Simulation summary

compound  case  functional  thickness d from the bottommost to the topmost atom [Å]  dNN between a substituted site and the rest of the film [Å]
Cs4KH5  (11-20) thin film, ~9 Å thick, indexed on the ordered crystal's axes, outermost Cs replaced by Li  PBEsol  7.545  1.803